Calculated properties

Within rev-vdW-DF2, the reaction PtI* → Pt* + I* on Pt(111) is found to have a breaking Pt-I bond distance at the TS of 3.77 Å, a transition-state imaginary-mode wavenumber with immobile slab atoms, sign dropped of 24 1/cm, a Bader charge on the adsorbate in the transition state (net) of 0.04 e and a zero-point energy contribution to the forward activation barrier of -0.01 eV.